Computed values

tetragonal Hf1 Mg1 Os4 Sc4 (P4/m, no. 83)
functional: r2SCAN
formation energy: -0.4 eV per atom

cubic Pt1 V6 Zn1 (Pm-3, no. 200)
functional: r2SCAN
formation energy: -0.3 eV per atom

hexagonal Mo3 S8 W1 (P6₃/mmc, no. 194)
functional: HSE06+D3
formation energy: -1.0 eV per atom

hexagonal Ge1 S1 (P6₃mc, no. 186)
functional: HSE06+D3
formation energy: -0.2 eV per atom
measured: Ge1 S1 (orthorhombic, Pnma): formation enthalpy -69 kJ/mol, or -0.358 eV/atom

monoclinic Hg2 Ni3 O8 (C2/m, no. 12)
functional: r2SCAN+U+rVV10
formation energy: -0.6 eV per atom

tetragonal Al10 Cs2 Ge9 Hf1 O40 Tl8 (P-4, no. 81)
functional: HSE06
formation energy: -2.2 eV per atom

orthorhombic Be3 Si1 Ti2 (Pmna, no. 53)
functional: r2SCAN
formation energy: -0.5 eV per atom

monoclinic Cu3 O6 Ti2 (C2/m, no. 12)
functional: r2SCAN+U
formation energy: -2.1 eV per atom